Calculated properties

Calculations on Ag2Co3Ru [#47] (keeping the RuCo3Ni2 lattice) with DFT (LDA) yield a net magnetic moment μ of 0.8 Bohr magnetons per atom.
With DFT-PBEsol, we obtain for AgInNi [#194] (keeping the NiCuIn lattice) a net magnetic moment μ of 0.0 Bohr magnetons per atom.
Calculations on Al4Ni15V [#123] with DFT-PBE yield a net magnetic moment μ of 0.1 Bohr magnetons per atom.
With DFT-PBE, we obtain for Ni2In-type GeMnNi (under uniaxial strain of +3% in the [1-100] direction, other dimensions fixed) a net magnetic moment μ of 1.0 Bohr magnetons per atom.